Computed values

Formula	Symmetry	Case	Method	Remark	Result
amorphous mixed oxide of indium, gallium and zinc in the atomic proportions 2:2:1	-	In atom (bonded to 6 O at 2.09 to 2.33 Å), defect-free, melt-quenched sample 3	r2SCAN meta-GGA	such values missed their lab check, which had only other elements; a learned potential made the glass	C_Q(¹¹⁵In) -149 MHz; quadrupolar asymmetry parameter η_Q 0.73
elementary step Ti(CH₃)Cl* + * → TiCl* + CH₃* on Si-terminated TiSi₂(111) in the C54 phase	-	-	optB88-vdW//rev-vdW-DF2	the same calculation in rev-vdW-DF2 missed its lab check	reaction barrier measured from the adsorbed reactant 0.09 eV
amorphous mixed oxide of indium, gallium and zinc in the atomic proportions 5:1:3	-	O atom (bonded to 2 In and 1 Zn at 2.00 to 2.05 Å), defect-free, melt-quenched sample 2	LAK on r2SCAN geometries	such values missed their lab check; a learned potential made the glass; the sign means little, as η is near 1	nuclear quadrupole coupling constant C_Q of ¹⁷O -3.39 MHz
WO₂(OH)–OWO₂OH + H2O (aqueous W–O cleavage, WO₃ cluster model)	-	neat H₂O, hydrolytic route, 3 added explicit H₂O	LC-ωPBE-D3(BJ)/SMD//B3LYP-D4	this method missed its lab check; the change with temperature is unreliable; the metal has fewer neighbors than in many solids, so may react far more easily than its film; the metal may hold too few waters; ωB97M-V's barriers on metals are below measured ones; forms with a further bridge, which can be much lower, were left out	log10 k (Eyring, per bond, k in s⁻¹, 80 °C, pure water) 5.2; log10 k (Eyring, per bond, k in s⁻¹, 160 °C, pure water) 6.5
alpha-quartz SiO2	P3221	P on Si's site next to S on O's site, charge +1, C1 symmetry, atom: the defect's P, with 3 O and 1 S as neighbours	r2SCAN meta-GGA	-	ω_E (stiffest axis, all other atoms clamped) 752 cm^-1; single-atom vibrational frequency along the axis of intermediate stiffness with all other atoms frozen 715 cm^-1; Einstein wavenumber along the softest principal axis (all other atoms fixed) 609 cm^-1
β-Si₃N₄(0001) surface bearing 6.0 OH and 6.0 NH per square nanometer	-	ordered monolayer of the aminosilane C8H21NSi (O-H* + R-SiMe2(NMe2) → O-SiMe2R* + HNMe2, R = butyl), grafting density 2 molecules/nm², 1 per simulation cell	optB88-vdW on rev-vdW-DF2 geometries	not checked against measurements	ΔE_rxn per molecule (vs uncoated surface + gas, negative if favourable) -1.34 eV
bare Cu(111)	-	C atom (bonded to 3 H and Al; one of 2 alike) of intact adsorbed AlHMe2, coverage 1.14 per nm²	r2SCAN+rVV10	-	smallest bond length d(C–H) 1.09 Å; longest C-H bond distance 1.10 Å; d(C–Al) 1.97 Å; height above the topmost non-hydrogen atom of the adsorbate-free surface 3.1 Å
W₂N (ditungsten nitride)	I4₁/amd	interstitial Ta (Taᵢ) diffusion	r2SCAN meta-GGA	not checked against measurements; the host's order may not be its lowest; the ideal crystal is unstable in this method; a lower path may be missing	diffusion barrier along [100] 1.27 eV; migration barrier in all three dimensions 1.79 eV; solution energy at the highest saddle point, relative to bulk Ta 9.03 eV; diffusion barrier between interstitial sites, excluding paths that rest on a host atom's site 0.71 eV
ZnS (zinc sulphide)	F4̄3m	Frank partial of vacancy type, (111) stacking fault bounded by 1/3⟨111⟩ partials running along ⟨110⟩, minimum-energy core found, arrayed dipoles with a core-to-core spacing of 19 Å	HSE06 on r2SCAN geometries	not checked against measurements	average line energy of the S- and Zn-terminated dislocation cores, sum of core, elastic strain and fault terms 1.031 eV/Å
a shorted capacitor of wurtzite Al0.75Sc0.25N (0001) between Ni(111) electrodes	-	8 cation planes thick, ordered alloy with zigzag chains of the rarer cation, fcc Ni strained to fit the film, abrupt single-domain model	r2SCAN+rVV10	the same calculation in HSE06 missed its lab check	conduction-band offset from the electrode Fermi level (P away from the interface) 2.07 eV; Φ_n (P pointing toward the interface) 2.35 eV; Schottky barrier for holes Φ_Bp (P away from the contact) 2.06 eV; Schottky barrier for holes Φ_Bp (P toward the contact) 1.78 eV
Si(100)-2×1:H, with a single H on every dimer atom	-	reaction Si-H* + HfCpCl3 → Si-Cl* + HfH(C5H5)Cl2 (HfCpCl3 = trichloro(cyclopentadienyl)hafnium), 1.18 nm² periodic slab, gas held at 10 Pa	transition-state theory on HSE06-D3(BJ)//r2SCAN+rVV10	r2SCAN+rVV10 missed its lab check on sticking probabilities	Arrhenius activation energy at 250 °C, relative to the adsorbed state 1.11 eV; log10 of the surface reaction rate constant relative to the adsorbed state, k in s⁻¹, T = 250 °C 1.2; base-10 logarithm of the reverse rate coefficient in s⁻¹ at 250 °C 9.3; lg of the reactive collision probability at the surface at 250 °C -10.9
the aqueous cleavage of the Ge-Si bond of Ge(SiH3)2(OH)-SiH3 (a cluster model of SiGe) by F⁻	-	3 further explicit waters, etchant at 1 mol/L, associative path	ωB97M-V/SMD//B3LYP-D4	this method missed its lab check	ΔG_RC relative to isolated reactants (T = 25 °C) 23.3 kJ mol⁻¹; relative Gibbs energy of intermediate 1 (adduct, 25 °C, separated reactants = 0) 34.5 kJ mol⁻¹; G_rel(TS2) at 25 °C (Ge–Si bond rupture, isolated reactants = 0) 140.4 kJ mol⁻¹; Gibbs energy of the 2nd intermediate with respect to the infinitely separated reactants at 25 °C (bond ruptured, new group attached to the centre) 131.5 kJ mol⁻¹; Gibbs energy ΔG of transition state 3 (hydrogen transfer step) with respect to infinitely separated reactants at 25 °C 142.2 kJ mol⁻¹; G(product complex) − G(separated reactants) at 25 °C 26.8 kJ mol⁻¹
H-covered Rh(111) at a coverage of 16.1 H atoms/nm², starting from the clean surface	-	cell area 0.75 nm²	r2SCAN+rVV10	from a provisional projection; r2SCAN+rVV10's magnetism here may be an artefact	average ICOHP(H–Rh) (added H at fcc site, bound to 3 Rh) -1.63 eV; ICOBI_avg(H–Rh) for fcc-hollow H adatoms each bound to 3 Rh 0.24
C	Fd-3m	Hg on C's site, net spin 3 μB at charge +1 and 2 μB at charge 0	HISS	the spin is unsure	generalised configuration coordinate offset ΔQ between the +1 and 0 charge states 0.94 amu^½ Å; ΔR_max between charge states +1 and 0 0.06 Å
bare a-InGaZnO₄	-	N atom (in C2H8NSi; bonded to 2 C and Si, and to Zn of the surface) of reacted SiH3(NMe2) (split into C2H8NSi (on O and Zn) and H (on Ga)), adsorption density 0.86 nm⁻²	r2SCAN on r2SCAN+rVV10 geometries	one small patch, and a learned potential made the glass; other products may be lower	Bader charge on N in the ground state -1.45 e; Bader atomic charge q(N) in the core-hole final state, hole charge counted -1.30 e; Bader electrons gained by the adsorbate upon core-hole creation (overestimates the charge transfer) 0.22
the gas-phase ion-pair formation e⁻ + Ta(iPr)Cl4 → Ta(iPr)Cl3⁺ (rearranged) + Cl⁻ + e⁻	-	-	r2SCAN-D4//ωB97X-D3(BJ)	not checked against measurements	thermodynamic energy threshold E_thr at 0 K 6.82 eV
GaN (wurtzite), Sc content 50% of all cation sites, Sc in alternate (0001) layers only	-	unstrained single-domain Ga₂₄Sc₂₄N₄₈ supercell	HSE06 hybrid DFT	the same calculation in r2SCAN+rVV10 missed its lab check	piezoelectric modulus d33 12.9 pm/V; piezoelectric modulus d31 -4.9 pm/V; piezoelectric modulus d15 -4.5 pm/V; film piezoelectric modulus d33,f under substrate clamping, along c 7.32 pm/V
gaseous NC4H8	-	name: the neutral radical of the pyrrolidino ligand	ωB97X-D3(BJ)	-	minimum bond length d_min(C–H) 1.101 Å; longest C-H bond 1.110 Å; smallest carbon-carbon bond distance 1.531 Å; longest C–C bond 1.536 Å; d(C-N) 1.452 Å
amorphous Ga-Zn oxide (Ga:Zn = 1:5)	-	O atom (bonded to 4 Zn; 3.54 Å from the defect) at interstitial H (charge -1; as H on metal; nearest metals Zn at 1.6 Å, Zn at 1.7 Å, Zn at 3.2 Å, Zn at 3.2 Å and Zn at 3.2 Å)	LAK on r2SCAN geometries	such values missed their lab check; a learned potential made the glass; usually not the lowest form at this charge; the sign means little, as η is near 1	nuclear quadrupole coupling constant C_Q of ¹⁷O 2.18 MHz
amorphous mixed oxide of indium, gallium and zinc in the atomic proportions 1:3:2	-	O atom (neighbours Zn at 1.86 Å (which has 2 O), Ga at 1.87 Å (5 O), Zn at 1.97 Å (4 O); 1.79 Å from the defect) at an O vacancy holding one H (charge 0; as H on metal; the missing O was bonded to 2 Ga and 1 Zn; nearest metals Zn at 1.4 Å, Ga at 1.9 Å, Ga at 2.3 Å, Zn at 3.1 Å and Zn at 3.7 Å)	r2SCAN meta-GGA	a learned potential made the glass; this form is never the stable one in HSE06	s-projected atomic spin population (PAW sphere) 0.004 electrons; α minus β p-electron population in the atom's PAW sphere 0.070 electrons
wurtzite GaN doped with 25% Sc on the cation sites, with the dopants aligned in continuous columns along the c axis	-	fully relaxed Ga₃₆Sc₁₂N₄₈ supercell	DFT-LDA	not checked against measurements	kt² 6.2 %
the gas-phase dissociation InMe2(GeH3) → InMe(GeH3) + CH3	-	-	B2GP-PLYP-D3(BJ)//ωB97X-D3(BJ)	not checked against measurements	bond dissociation energy at 0 K 2.59 eV
ferroelectric lithium tantalate	-	Li-site Y, using elemental reference phases for the atomic chemical potentials	rev-vdW-DF2 with HSE06 band edges	not checked against measurements	E_form (E_F at midgap) -3.90 eV; preferred defect charge q with the electron chemical potential at mid-gap 2 e
Nb₃Ga₂	P4/mbm	r2SCAN-relaxed structure	PBEsol + Boltzmann transport with a constant mean free path	the same calculation in r2SCAN missed its lab check; so anisotropic that a polycrystal's value can lie far from the mean	Hall carrier density at 295 K from the absolute value of the average Hall coefficient 2.28 ×10²² cm⁻³; Hall mobility per nanometre of carrier mean free path (T = 295 K) 1.56 cm²/(V s)